When an O atom (bonded to 2 In and 1 Zn; to 2 In and 2 Zn without the defect; 1.57 Å from the defect) at interstitial H (charge -1; as a hydroxyl; nearest metals Zn at 2.6 Å, In at 2.6 Å, In at 2.9 Å, In at 2.9 Å and In at 3.0 Å) in a-In–Ga–Zn–O with cation ratio In:Ga:Zn = 2:1:2 is calculated with LAK on r2SCAN geometries (remark: such values missed their lab check; a learned potential made the glass; it may ionize in a larger cell; metals trap two of the electrons, and in HSE06 such forms are almost never as stable as charge +1), the nuclear quadrupole coupling constant C_Q of ¹⁷O is 2.21 MHz.
When a free-standing (210) film of 8 cation layers cut from antipolar orthorhombic (Pbca) ZrO2 (indexed on a 10.1 × 5.3 × 5.1 Å cell, with 3 H2O taken up on each face per 74 Å² cell) is calculated with r2SCAN on r2SCAN+rVV10 geometries (remark: not checked against measurements), the energy with respect to the bulk monoclinic (P21/c) phase and isolated H2O at 0 K is 176.2 meV per cation and the polymorph energy of the bulk from which the slab was cut, measured from the monoclinic (P21/c) bulk is 39.8 meV per cation.
When an MFM capacitor at V = 0 (film: Pca21 HfO2 (001), both electrodes: Mo (110)) (8 cation planes thick, bcc Mo strained to fit the film, abrupt single-domain model, polarization counted from cubic fluorite, with 1/2 O removed and 1/2 N added for each outermost cation at its top interface) is calculated with LDA on r2SCAN+rVV10 geometries (remark: not checked against measurements), the Φ_Bn(P↑) − Φ_Bn(P↓), averaged over both interfaces is -0.51 eV and the [E(P↑) − E(P↓)]/A is -0.02 J m-2.
When the bond scission of adsorbed CH3CH2O that gives CH3CHO* and H* on nickel (111) is calculated with harmonic transition-state theory on optB88-vdW//rev-vdW-DF2 (remark: the same calculation in rev-vdW-DF2 missed its lab check on barriers), the log₁₀ of the forward rate constant k_f (s⁻¹) at 200 °C is 4.7, the log₁₀ of the forward rate constant k_f (s⁻¹) at 300 °C is 6.2, the log₁₀ of the forward rate constant k_f (s⁻¹) at 400 °C is 7.2 and the common logarithm of the rate constant of the back reaction in s⁻¹ per site, at 300 °C and unit coverages is 7.7.
When wurtzite AlN co-doped with Mg (8.33% of cation sites) and Hf (8.33% of cation sites) ((0001) film, ε_xx = ε_yy = +2%, single SQS cell (Al40Mg4Hf4N48), lowest unconstrained switching pathway found, 48 f.u. switched) is calculated with r2SCAN+rVV10, the V‡ per cation site is 22.39 Å³, the c/a ratio at the transition state is 1.528 and the calculated band gap (at the transition state) is 3.00 eV.
We ran r2SCAN on HSE06 geometries on C on O's site next to interstitial Li in beta-Ga2O3 (space group C2/m) (charge 0, spin 1/2, on the O site with 4 Ga at a mean 2.01 Å, about C1 symmetry, nucleus: C with 4 Ga at 1.92 to 2.23 Å and 1 Li at 2.17 Å, part of the defect and with the most spin) (remark: this charge is never the stable one; in a test radical the isotropic part was over 25% off the all-electron value) and found that its isotropic ¹³C hyperfine coupling constant is 110 MHz and its dipolar part of the ¹³C hyperfine interaction, (A∥ − A_iso)/2 is 60.1 MHz.
We ran r2SCAN ΔSCF on r2SCAN+rVV10 geometries on an O atom (in O3Ru; bonded to Ru, and to Ir of the surface; one of 2 alike) of the adsorbed product of the step RuO4 → RuO3* + O* on bare Ir(111) (coverage 0.98 per nm²) (remark: not checked against measurements; the product may have lower forms) and found that its BE(O 1s) + Φ(adsorbate-free surface) − BE(O 1s, O bonded to Ru in RuO4 gas) is -4.09 eV, its O 1s BE shift, initial-state part (adsorbate-free surface WF added, reference: O bonded to Ru in gas-phase RuO4) is -0.70 eV and its O 1s BE shift due to final-state effects, referenced to O bound to Ru in RuO4 vapor (WF of the adsorbate-free surface added to the BE) is -3.39 eV.
When the reaction Ni(CH2CHCH2)(Cp)* → Ni(Cp)* + CH2CHCH2* on Si-terminated NiSi2(111) precovered with 5.2 H per nm² (1.15 nm² surface supercell) is calculated with harmonic transition-state theory on optB88-vdW//rev-vdW-DF2 (remark: the same calculation in rev-vdW-DF2 missed its lab check on clean surfaces' barriers; the layer rearranges into a higher form than its reference, and a lower one may exist; DFT didn't follow the whole path; may be too fast, as any rise to the separated fragments isn't counted), the log₁₀ of the forward rate constant k_f (s⁻¹) at 200 °C is 8.9, the log₁₀ of the forward rate constant k_f (s⁻¹) at 300 °C is 9.8, the log₁₀ of the forward rate constant k_f (s⁻¹) at 400 °C is 10.4 and the common logarithm of the reaction probability per surface collision from the gas phase at 300 °C, layer blocking not included is 0.0.
We ran DFT-r2SCAN on an In atom (bonded to 5 O at 2.09 to 2.26 Å) in a-In–Ga–Zn–O with cation ratio In:Ga:Zn = 5:1:6 (non-defective cell, melt-quench realization 7) (remark: such values missed their lab check, which had only other elements; a learned potential made the glass; the sign means little, as η is near 1) and found that its indium-115 quadrupolar coupling C_Q is 255 MHz and its electric-field-gradient (EFG) asymmetry η is 0.96.
When the point defect Br_C in 3C-silicon carbide (space group F-43m, no. 216) (defect charge of +1) is calculated with DFT-HSE06 (remark: from a small supercell, whose images affect the defect strongly), the radial distance R of the 4 nearest Si atoms from Br is 2.36 Å and the Br–Si bond-stretching stiffness for each of the 4 Si atoms closest to Br is 4.1 eV/Å².
We ran PBEsol on HSE06 geometries on the point defect Ru_Ti in rutile titanium dioxide (charge +3, spin 1/2, about Cs symmetry, nucleus: Ru with 6 O at 1.74 to 2.13 Å, part of the defect and with the most spin) and found that its atomic spin population (Voronoi partitioning) is 0.596 electrons.
We ran DFT-r2SCAN on the fcc Ir(111)/N-terminated rocksalt TaN(111)/fcc Ir(111) heterostructure with a TaN thickness of 7 atomic planes (written from the bottom layer up, lattice-matched with 4:3:4 surface cells, strains up to 0.7%, close-packed rows misoriented by 30° at the lower interface and 30° at the upper, upper lead in the same crystal orientation as the lower) (remark: an idealized interface; a layer is distorted or partly rebuilt) and found that its TaN/upper Ir interfacial interlayer spacing is 2.78 Å, its d_min(N-Ir) between the TaN and the top Ir is 3.23 Å and its d_min(Ta-Ir) between the TaN and the top Ir is 2.71 Å.
When the reaction TiBr* → Ti* + Br* on Si/Ti-terminated C54-TiSi2(131) (axes a < b < c) is calculated with optB88-vdW//rev-vdW-DF2 (remark: the same calculation in rev-vdW-DF2 missed its lab check), the E_TS − E_IS, with the adsorbed reactant as initial state is 0.74 eV.
When N on C's site next to a vacancy of C in C (space group Fd-3m) (in the lowest form on its migration path) is calculated with DFT-HSE06 (remark: a rival form or path lies close; the same calculation in r2SCAN missed its lab check), the lowest principal value of the defect elastic dipole, q = -1, Fermi energy at the valence-band maximum (expansion positive) is -4.4 eV, the intermediate principal value of the force dipole tensor (elastic dipole, positive for dilation of the crystal) in the -1 charge state, E_F at the valence band top is -4.4 eV and the largest principal value of the elastic dipole tensor in charge state -1 with the Fermi level at the VBM (positive for lattice expansion) is 8.2 eV.
When Mg_Ga–Li_Ga in wurtzite gallium nitride (lowest formation energy configuration for each q) is calculated with DD-r2SCAN (remark: the pair may not be bound; not checked against measurements), the lowest principal value of the defect elastic dipole, q = -2, Fermi energy at the valence-band maximum (expansion positive) is 6.1 eV, the intermediate principal value of the force dipole tensor (elastic dipole, positive for dilation of the crystal) in the -2 charge state, E_F at the valence band top is 7.5 eV and the largest principal value of the elastic dipole tensor in charge state -2 with the Fermi level at the VBM (positive for lattice expansion) is 8.4 eV.
We ran rev-vdW-DF2 on adsorbed atomic Cu on the Al-terminated (001) surface of θ-phase CuAl2 with a preadsorbed H coverage of 19.2 nm⁻² (1.46 nm² surface supercell) and found that its adsorbate net charge from Bader charge analysis is -0.09 e, its change in surface work function after adsorption is -0.34 eV and its largest harmonic frequency of the adsorbed species is 221 cm⁻¹.
When the aqueous cleavage of the Sn-O bond of Sn(CH3)2(OH)-OSn(OH)2CH3 (a cluster model of a tin-oxo resist) by H2O2 (keeping its O-O bond) (1 M etchant, 3 more waters treated explicitly, bond from the metal to the incoming group forms first) is calculated with r2SCAN-D4/SMD//B3LYP-D4 (remark: this method missed its lab check; no saddle was found, so a constrained structure stands in for it; includes the metal's uptake of water; the metal may hold too few waters; forms with a further bridge, which can be much lower, were left out), the ΔG of TS2 vs. separated reactants (Sn–O cleavage, 25 °C) is 0.3 kJ/mol.
When MoCl4(a) → MoCl3(a) + Cl(a) on the Mo(110) surface with a preadsorbed aluminum density of 14.3 atoms/nm² (1.12 nm² surface supercell) is calculated with harmonic transition-state theory on r2SCAN+rVV10//rev-vdW-DF2 (remark: the same calculation in rev-vdW-DF2 missed its lab check on clean surfaces' barriers; may be too fast, as any rise to the separated fragments isn't counted; further bonds break past the saddle), the log10 of the reactive sticking coefficient at 300 °C is 0.0.
We ran rev-vdW-DF2 on an ordered monolayer of the carboxylic acid C7H5F9O2 (R-COOH → RCOO* + ½ H2, R = 1H,1H,2H,2H-perfluorohexyl) on bare Pt(111) surface (surface density 2.5 molecules per nm², 1 in each cell) and found that its total number of gauche linkages in the tails is 0 per cell, its mean number of surface anchoring bonds is 2 per molecule and its mean bonding distance between oxygen in the molecule and platinum in the surface is 2.10 Å.
We ran r2SCAN on r2SCAN+rVV10 geometries on an unsupported 6-cation-layer (001) slab cleaved from ferroelectric o-Hf0.5Zr0.5O2 (Pca21) (P ∥ c, alternating Hf/Zr planes, 1 × (NH2⁻ on the P+ face, H⁺ on the P− face) adsorbed per 26 Å²) (remark: not checked against measurements; rough, as the bare film leaves this phase) and found that its total-energy change per pair of compensating surface charges, relative to the bare film, with NH3 consumed (negative if favored) is -0.046 eV.
We ran r2SCAN ΔSCF on an O atom (neighbours Zn at 1.95 Å (which has 4 O), Ga at 2.02 Å (4 O), Zn at 2.05 Å (4 O), Zn at 2.12 Å (4 O); 3.97 Å from the defect) at an O vacancy (charge +2; the missing O was bonded to 3 Ga; nearest metals Ga at 2.5 Å, Ga at 3.3 Å, Zn at 3.3 Å, Zn at 3.4 Å and Ga at 3.5 Å) in a-Ga-Zn-O (cation ratio Ga:Zn = 2:1) (remark: not checked against measurements; a learned potential made the glass; includes a lasting rearrangement of the glass; without the cell's charged background, about 0.2 eV higher per unit of positive charge) and found that its O 1s chemical shift in binding energy, referenced to the average of all O sites in the defect-free film is 0.16 eV.
We ran harmonic transition-state theory on rev-vdW-DF2 on SiH4* → SiH3* + H* on Co/Si-terminated CoSi(100) with 0.6 iPr-dad per nm² (1.56 nm² cell, iPr-dad: 1,4-diisopropyl-1,4-diazabutadiene) (remark: this method missed its lab check on clean surfaces' barriers; an adsorbed state may be short-lived; the saddle has no imaginary mode on a rigid slab; the saddle is mainly another motion than the bond's breaking) and found that its log₁₀ of the forward rate constant k_f (s⁻¹) at 200 °C is 11.3, its log₁₀ of the forward rate constant k_f (s⁻¹) at 300 °C is 11.4 and its log₁₀ of the forward rate constant k_f (s⁻¹) at 400 °C is 11.5.
When Pd5 supported on trimethylsilylated α-cristobalite SiO2(101) with OSiMe3 and OH surface densities of 2.4 and 2.4 nm⁻², respectively (unreacted adsorbed state) is calculated with rev-vdW-DF2 (remark: the same calculation in r2SCAN+rVV10 missed its lab check; may include a change of the surface itself; an atom lies within the surface; the flat form isn't level), the E_upright/heaped − E_flat is -1.27 eV.
When the aqueous-phase reaction of H2O with Si(OH)3-SiH2SiH3 (Si cluster model) that breaks the Si-Si bond (neat H₂O, associative path, 3 added explicit H₂O) is calculated with ωB97M-V/SMD//B3LYP-D4 (remark: this method missed its lab check; in ωB97M-V/SMD it lies below a neighboring minimum, so is no barrier from that side), the Gibbs free energy change at 25 °C from the separated reactants to transition state 1 (Si-O bond-forming step) is 49.5 kJ/mol.
When an O atom (bonded to Mo, and to Si of the surface) of intact adsorbed MoOCl4 on CoSi2(111) without adsorbates, its outer trilayer consisting of one Co plane between two Si planes (adsorbed at an areal density of 0.91/nm²) is calculated with r2SCAN on r2SCAN+rVV10 geometries (remark: partly dissociated, with a bond stretched by over 18%; at best metastable, as a reacted form is lower), the ground-state QTAIM charge of O is -1.29 e, the Bader charge on O in the core-hole state, including the charge of the hole is -0.85 e and the number of electrons gained by the adsorbate on core-hole formation from Bader analysis, which overestimates the charge transfer is 0.70.
We ran RPBE + transition-state theory with a kT/h prefactor on O vacancy close to the Ge(001)/GeO2 interface (0.6 Å into the amorphous GeO2 from interface 1, total charge 0, reaction: among the atoms of Ge-Ge + HCl, a step that breaks Ge-Ge and O-H and forms Ge-Cl, Ge-O, Ge-H and Ge-O) (remark: one path at one site in one model; a more direct path may be much lower; may include a change elsewhere in the stack; not checked against measurements) and found that its log10 k_f (k_f in s⁻¹, ZPE-corrected) at 125 °C is 9.6, its log10 k_f (k_f in s⁻¹, ZPE-corrected) at 400 °C is 11.2, its log10 of the ZPE-corrected reverse rate constant in s⁻¹ at 125 °C is -8.5 and its log10 of the ZPE-corrected reverse rate constant in s⁻¹ at 400 °C is 0.5.
When iridium diffusing by the vacancy mechanism in dimolybdenum carbide (Mo2C) (space group Pbcn, no. 60) (replacing molybdenum, paired with a molybdenum vacancy, with a < c < b) is calculated with RPBE on r2SCAN geometries (remark: not checked against measurements), the vacancy–solute binding energy, positive for attraction is 0.44 eV.
We ran PBE0-D3(BJ)/SMD//B3LYP-D4 on the NH3-facilitated reaction of water with SiH2F-SiH3 (a silicon cluster model) that breaks the Si–Si bond in aqueous solution (microsolvated by 3 extra waters, 1 mol/L etchant, associative route) (remark: this method missed its lab check; in ωB97M-V/SMD it lies below a neighboring minimum, so is no barrier from that side) and found that its relative Gibbs energy of the third transition state (hydrogen transfer, 25 °C, separated reactants = 0) is 24.1 kJ/mol.
We ran DFT-r2SCAN on a Zn atom (with a share of the trapped electrons; neighbours O at 1.99, 2.02 and 2.03 Å; nearest metal Zn at 2.61 Å; 1.51 Å from the defect) at an O vacancy (charge 0; the missing O was bonded to 4 Zn; nearest metals Zn at 1.5 Å, Zn at 1.6 Å, Zn at 1.9 Å, Zn at 2.2 Å and Zn at 3.1 Å) in a-Ga-Zn-O (cation ratio Ga:Zn = 1:2) (remark: such values missed their lab check; a learned potential made the glass) and found that its ⁶⁷Zn quadrupolar coupling constant C_Q is 15.8 MHz and its electric-field-gradient (EFG) asymmetry η is 0.65.
We ran r2SCAN+rVV10 on a single Hf atom adsorbed at the B step edge (triangular microfacet) of Al(111) (remark: this method missed its lab check on metal adatoms; the adatom is metastable, as it's lower once it enters or rearranges the surface) and found that its adsorption energy at the step foot, relative to the free atom (negative = bound) is -5.362 eV.
When the reaction EtCpH* → (EtCp)* + H* on Al/Ru-terminated RuAl(110) (EtCpH: 1-ethylcyclopentadiene) is calculated with rev-vdW-DF2, the C-H bond length in the transition state (breaking bond) is 1.47 Å, the ν‡ (magnitude of the imaginary frequency, fixed slab) is 706 cm⁻¹, the net atomic Bader charges summed over the adsorbate in the transition state is -0.80 e and the E_ZPE(TS) − E_ZPE(IS) is -0.14 eV.
We ran DFT-r2SCAN on the bound F–vacancy pair, with the vacancy on the V site, in vanadium nitride (VN) (space group P-6m2, no. 187) (fluorine with 2 V and 4 N in its coordination shell) and found that its QTAIM atomic charge q(F) is -0.64 e and its V_Bader(F) is 7.6 Å³.